{"formula": "C14H11ClF3N", "sg": "P-1", "xc": "r2SCAN+rVV10 shifted to the HSE06 gap", "calculated absorption onset energy minus bandgap [eV]": 0.14, "direct absorption onset at α = 10 μm⁻¹ [eV]": 3.29, "direct optical absorption coefficient α at λ = 589 nm [per μm]": 0.00, "ideal PCE at 0.5 μm absorber thickness (direct transitions only) [%]": 3.8}